{"compound": "Ti5WRu6", "space_group": "Immm", "system": "(001) surface plane, film thickness 12.9 Å", "method": "LDA", "workfunction [eV]": 4.36}
{"compound": "Sr6Pt2Au", "space_group": "P-31m", "system": "(11-20) surface plane, film thickness 14.8 Å", "method": "PBEsol", "workfunction [eV]": 2.62}
{"compound": "Hf2Mn3Fe", "system": "(10-10) thin film, ~12 Å thick, indexed on the ordered crystal's axes", "method": "PBEsol", "workfunction [eV]": 3.89}
{"compound": "TaNb6Ru7", "space_group": "C2/m", "system": "(100) surface plane, film thickness 9.2 Å", "method": "BEEF-vdW", "workfunction [eV]": 4.27}